Compound; Space group; Functional; Result
Al₄Pd₂LaSi; P4/nmm; DFT-r2SCAN; "electrons per atom (filled shells, La 5d) 2.2; band centre from the Fermi level (filled shells, La 5d) -2.55 eV; electrons per atom (filled shells, La 4f) 0.2; band centre from the Fermi level (filled shells, La 4f) -1.87 eV; electrons per atom (filled shells, Pd 4d) 9.3; band centre from the Fermi level (filled shells, Pd 4d) -4.12 eV"
Ag₂ICl₄; C2/m; r2SCAN+rVV10; states at the Fermi level 0.71 per eV per atom
Rb6AmO6; R-3; DFT-r2SCAN; "field gradient Vzz (Rb) -11.5 ×10²¹ V/m²; field gradient's asymmetry (Rb) 0.76; quadrupole coupling size (Rb) 37.1 MHz; highest NQR line (Rb) 20.3 MHz; field gradient Vzz (O) 5.85 ×10²¹ V/m²; field gradient's asymmetry (O) 0.30"
CuIr₉Nb₂; P4/mmm; DFT-r2SCAN; "nearest neighbours (Nb–Ir) 2.69 Å; nearest neighbours (Ir–Cu) 2.72 Å; nearest neighbours (Ir–Ir) 2.72 Å"